When an ordinary Si-O bond near the interface of HfSiO4 with Si(001) (0.1 Å into the Si from interface 1, the upper (001) face of Si against HfSiO4, total charge 0, reaction: Si-O + H2 → Si-H + H-O) is calculated with r2SCAN+rVV10 (remark: one path at one site in one model; not checked against measurements), the E_IS relative to neutral site + H2(g) is 0.10 eV, the apparent activation energy relative to the separated neutral site and gas-phase H2 is 2.28 eV and the final-state energy, E_FS, with the bare neutral site and H2 in the gas phase as the energy zero is 1.24 eV.